DFT results

## pristine cobalt (0001) substrate, surface Co atom (bonded to 9 Co, and to N and C of the adsorbate; 0.2 Å above the adsorbate-free surface's top heavy atom) beside the adsorbed product of the step NMe2* → MeN=CH2* + H* (earlier: NMe2 is adsorbed alone), coverage 1.19 per nm²
r2SCAN ΔSCF on r2SCAN+rVV10 geometries results
remark: its lab check passed, but had no case like this; its calibration, in a metal, may not carry over; the product may have lower forms; about the mean of a spin-split line
core-level Co 2p3/2 binding energy (from the Fermi level, calibrated to one measured line): 778.46 eV